| Compound | Space group | Case | Method | Remark | Result |
|---|---|---|---|---|---|
| In4Cu4Se7S | Imm2 | -3.6% uniaxial deformation along [010] | HSE06 | - | theoretical smallest direct gap 0.695 eV |
| NbRb3O4 | I-42m | ε_biax = +3% in the (100) plane | evGW0@r2SCAN | - | theoretical band gap 5.23 eV |
| FeAs3O7 | C222_1 | - | PBEsol | not the ground state | volume 10.9 Å³ per atom |
| Cu4FeSi2S7 | C2 | - | r2SCAN | not the ground state | formation energy -0.59 eV per atom |